{"formula": "thermally driven ALD of Ru on Ru(10-11) with ruthenium 2,4-pentanedionate, Ru(C5H7O2)3, followed by HCOOH", "case": "doses: 10 Pa for 2 s then 100 Pa for 10 s, with 5 s purges, acac: acetylacetonate", "xc": "a mean-field microkinetic model on rev-vdW-DF2 (worse than guessing on published processes)", "remark": "this model missed its lab check; the precursor already loosens a ligand as it lands; the model has no sink for the precursor's carbon, so any that stays limits growth; no growth of Ru, with solid C favoured; that may be false, as this functional puts deposition too far uphill", "net Ru deposition per ALD cycle at 100 °C [atoms/nm²]": 0.00, "net Ru deposition per ALD cycle at 200 °C [atoms/nm²]": 0.00}